1. SrBeGe (space group P4/nmm): r2SCAN crystal density 4.40 g/cc, E_hull (compound itself excluded from the hull) 105 meV atom⁻¹, cohesive energy per atom 3.53 eV atom⁻¹, electronic density of states at the Fermi level N(EF) 0.08 per eV per atom
2. cubic RuSSe (space group P2₁3): PBE crystal density 7.13 g/cc, E_hull (compound itself excluded from the hull) 17 meV atom⁻¹, cohesive energy per atom 4.62 eV atom⁻¹
3. ε-iron(III) oxide-hydroxide: r2SCAN+rVV10 crystal density 4.51 g/cc, E_hull (compound itself excluded from the hull) 1 meV atom⁻¹, cohesive energy per atom 4.72 eV atom⁻¹; vs measured: FeO(OH) (goethite, Pnma): density 4.28 g/cm³ (natural mineral, given as specific gravity)
4. CoMoO(PO4) (space group Pnma): r2SCAN+U crystal density 4.67 g/cc, E_hull (compound itself excluded from the hull) 11 meV atom⁻¹
5. monoclinic F₄RbTl (space group P2₁/c): r2SCAN crystal density 5.65 g/cc, E_hull (compound itself excluded from the hull) 15 meV atom⁻¹, cohesive energy per atom 3.44 eV atom⁻¹; vs measured: F4RbTl (Pca21): density 5.77 g/cm³ (measured density)
6. orthorhombic AlH₂Rb (space group Pnma): r2SCAN crystal density 2.23 g/cc, E_hull (compound itself excluded from the hull) 1 meV atom⁻¹, cohesive energy per atom 2.50 eV atom⁻¹
7. tetragonal Cl₅Cs₂NbS (space group I4mm): PBE crystal density 3.10 g/cc, E_hull (compound itself excluded from the hull) -18 meV atom⁻¹, cohesive energy per atom 3.71 eV atom⁻¹
8. cubic HfMgRh₂ (space group Fm3̄m): PBE crystal density 10.46 g/cc, cohesive energy per atom 5.68 eV atom⁻¹, electronic density of states at the Fermi level N(EF) 0.26 per eV per atom
9. Cs6AsBr2Cl (space group P21/c): r2SCAN+rVV10 crystal density 3.54 g/cc, E_hull (compound itself excluded from the hull) 100 meV atom⁻¹, cohesive energy per atom 2.58 eV atom⁻¹
10. tetragonal Bi₂Hf₄Si (space group I4/mcm): r2SCAN crystal density 12.31 g/cc, E_hull (compound itself excluded from the hull) 12 meV atom⁻¹, cohesive energy per atom 5.42 eV atom⁻¹, electronic density of states at the Fermi level N(EF) 0.73 per eV per atom
11. Mn2PbSb (space group P-6m2): r2SCAN crystal density 8.16 g/cc, E_hull (compound itself excluded from the hull) 55 meV atom⁻¹, cohesive energy per atom 3.03 eV atom⁻¹, electronic density of states at the Fermi level N(EF) 0.38 per eV per atom
12. rhombohedral AcBN₂ (space group R3̄c): r2SCAN+rVV10 crystal density 7.82 g/cc, E_hull (compound itself excluded from the hull) 43 meV atom⁻¹, cohesive energy per atom 6.44 eV atom⁻¹
13. tetragonal zinc manganese oxide (ZnMn₂O₄) (space group I4₁/amd): r2SCAN+rVV10 crystal density 5.34 g/cc, E_hull (compound itself excluded from the hull) -28 meV atom⁻¹, cohesive energy per atom 4.90 eV atom⁻¹; vs measured: density 5.2 g/cm³ (hetaerolite)
14. tetragonal CaCu₂O₄Sr (space group P4/mmm): r2SCAN+rVV10 crystal density 5.41 g/cc, E_hull (compound itself excluded from the hull) 5 meV atom⁻¹, cohesive energy per atom 5.00 eV atom⁻¹
15. Lu2Tl (space group P63/mmc): r2SCAN crystal density 11.81 g/cc, E_hull (compound itself excluded from the hull) 34 meV atom⁻¹, cohesive energy per atom 3.87 eV atom⁻¹, electronic density of states at the Fermi level N(EF) 0.84 per eV per atom
16. orthorhombic InLiO₄Sn (space group Imma): r2SCAN crystal density 5.67 g/cc, cohesive energy per atom 4.57 eV atom⁻¹
17. hexagonal AlMg₂O₅Sc (space group P6₃mc): PBE crystal density 3.28 g/cc, E_hull (compound itself excluded from the hull) 53 meV atom⁻¹, cohesive energy per atom 5.88 eV atom⁻¹
18. tetragonal Mn₄O₅ (space group I4/m): r2SCAN crystal density 4.60 g/cc, E_hull (compound itself excluded from the hull) 87 meV atom⁻¹, cohesive energy per atom 4.97 eV atom⁻¹, electronic density of states at the Fermi level N(EF) 0.38 per eV per atom
19. La2ZnAl3 (space group R-3m): r2SCAN crystal density 5.35 g/cc, cohesive energy per atom 3.85 eV atom⁻¹, electronic density of states at the Fermi level N(EF) 0.466 per eV per atom
20. tetragonal KLaNiO₃ (space group P4/mmm): r2SCAN+U crystal density 5.32 g/cc, E_hull (compound itself excluded from the hull) 170 meV atom⁻¹, electronic density of states at the Fermi level N(EF) 0.22 per eV per atom
21. cubic IrLiZn₂ (space group Fm3̄m): r2SCAN crystal density 10.26 g/cc, cohesive energy per atom 3.28 eV atom⁻¹, electronic density of states at the Fermi level N(EF) 0.26 per eV per atom
22. rhombohedral GdPbPdRh₃ (space group R3m): r2SCAN crystal density 11.86 g/cc, E_hull (compound itself excluded from the hull) 193 meV atom⁻¹, cohesive energy per atom 4.84 eV atom⁻¹, electronic density of states at the Fermi level N(EF) 0.94 per eV per atom
23. Co2ReO6 (space group P42/mnm): r2SCAN crystal density 7.86 g/cc, E_hull (compound itself excluded from the hull) 76 meV atom⁻¹, cohesive energy per atom 5.26 eV atom⁻¹
24. marinite FeLiO₈S₂: r2SCAN crystal density 3.11 g/cc, E_hull (compound itself excluded from the hull) 11 meV atom⁻¹, cohesive energy per atom 4.56 eV atom⁻¹
25. cubic zinc chromate(VI) (ZnCrO₄) (space group Fd3̄m): r2SCAN crystal density 4.27 g/cc, cohesive energy per atom 4.39 eV atom⁻¹
26. rhombohedral FeH₇Sc (space group R3m): r2SCAN crystal density 2.86 g/cc, E_hull (compound itself excluded from the hull) 47 meV atom⁻¹, cohesive energy per atom 3.00 eV atom⁻¹
27. rhombohedral CuGa₃Li₃Sc (space group R3m): r2SCAN crystal density 4.74 g/cc, E_hull (compound itself excluded from the hull) 26 meV atom⁻¹, electronic density of states at the Fermi level N(EF) 0.10 per eV per atom
28. orthorhombic CaInNaPt₂ (space group Imm2): r2SCAN crystal density 8.61 g/cc, cohesive energy per atom 4.09 eV atom⁻¹, electronic density of states at the Fermi level N(EF) 0.38 per eV per atom
29. CsRbMg2Bi2 (space group P4mm): r2SCAN+rVV10 crystal density 5.19 g/cc, E_hull (compound itself excluded from the hull) 4 meV atom⁻¹, cohesive energy per atom 2.35 eV atom⁻¹
30. orthorhombic Br₂ClCs₃ (space group Immm): PBE crystal density 3.40 g/cc, E_hull (compound itself excluded from the hull) 3 meV atom⁻¹, cohesive energy per atom 2.93 eV atom⁻¹
31. trigonal cesium hexabromoplatinate(IV) (Cs₂PtBr₆) (space group P3̄m1): r2SCAN+rVV10 crystal density 5.24 g/cc, cohesive energy per atom 3.03 eV atom⁻¹
32. tetragonal Cl₇CsFe₂ (space group I4/mmm): r2SCAN+U+rVV10 crystal density 3.42 g/cc, E_hull (compound itself excluded from the hull) 132 meV atom⁻¹